First-principles data

Sc5SiSeS3 (space group No. 8), -3.6% biaxial strain parallel to (010) by HSE06 -> calculated E_gap 0.0 eV
Hf4Ni4BiSb3 (space group Amm2) by r2SCAN+D3(BJ) -> calculated E_gap 0.0 eV
Hg2Mg3STe4 (space group No. 160) by HISS -> calculated E_gap 1.5 eV
La2NiPtO6 (space group P21/c), spins alternating (001) planes by HSE06 -> calculated E_gap 3.4 eV
LiBGeS4 (space group I-4), I-4 order with 100% unlike pairs by HSE06 -> calculated E_gap 3.7 eV
Ag2SrGeS2Se2 (space group No. 1), -3% biaxial strain parallel to (010) by mBEEF -> calculated E_gap 0.8 eV
calcite-type InBO3 by GW (G0W0 from PBE) -> calculated E_gap 4.9 eV; vs expt.: band gap = 5.3 eV (calcite type, powder)
HgCu5 intermetallic (space group No. 38) by HSE06 -> calculated E_gap 0.0 eV